## Ga₆PSb₃As₂ [C2, No. 5]
DFT-LDA results
remark: doubtful: it includes the strain energy of another functional's geometry
energy of mixing from Ga6PAs5 and Ga6PSb5 in the C2 structure: 29.14 meV/atom